Computed values

1. HfMgSi2O7 (C2), uniaxial strain ε = +3% along [010]: PBE conduction-band effective mass 0.66 m_0
2. Hf2PbSrS6 (Amm2): MACE-MPA-0 (machine-learned potential) (remark: without LO-TO splitting) highest phonon wavenumber at q = 0 (without LO–TO splitting) 383 cm^-1
3. HfZrN2 (P4/mmm), +1.6% biaxial strain in the (001) plane: MACE-MPA-0 (machine-learned potential) atomic volume 12.2 Å3/atom
4. NbGeO4 (Cmmm): PBE density ρ 5.836 g/cm^3, mean nearest-neighbour (NN) spacing 1.944 angstrom, cell parameter a 6.611 angstrom, cell parameter along the b axis 6.725 angstrom, lattice parameter c 2.938 angstrom, mean Ge-site bond distance (CN = 6) 1.934 angstrom
5. GaSc2YN4 (Cm), P = 8 GPa: PBEsol reciprocal of the direction-averaged inverse hole effective mass 0.503 m_0
6. ZnCaCl4, nanosheet: PET-OMat-S (machine-learned potential) enthalpy of formation -1.89 eV per atom
7. AlScGeO (R-3m): HSE06 calculated band gap E_g 0.00 eV
8. Ti3NbAl2C2 (P3m1): PBEsol mean density of states in a window of roughly ±0.4 eV centred on E_F 0.362 states/eV per atom